{"formula": "orthorhombic Dy2OS2", "sg": "Pnma", "case": "F_O", "xc": "HSE06", "remark": "further charges may be stable; 4f levels left out", "transition level above valence band (+1/0) [eV]": 3.10, "transition level below conduction band (+1/0) [eV]": 0.03}
{"formula": "cubic EuPt4In (100) surface", "sg": "F-43m", "case": "outermost layer half a plane of Eu, subsurface 2 Pt", "xc": "r²SCAN", "tensile surface stress averaged over directions [N/m]": 2.0}
{"formula": "hexagonal Ta4Zn3 (0001) surface", "sg": "P6/mmm", "case": "outermost layer 3 Zn, subsurface Ta", "xc": "r²SCAN", "work function [eV]": 4.86}
{"formula": "cubic FeIr3", "sg": "Pm-3m", "case": "dilute P solute", "xc": "r²SCAN", "remark": "it replaces Ir; with a chemical potential of -0.03 eV for the replaced atom", "heat of solution from its element [eV]": 0.21}